Calculated properties

Within HISS, the (100) surface of Fe3Ir [Pmmn] (4.0 Å film) is found to have a net moment of 2.65 μB per atom.

tetragonal Ba3ZrTa2O9 [P4/mmm] was studied in HISS, where its density of states within about 0.4 eV of the Fermi level equals 0.160 states/eV per atom.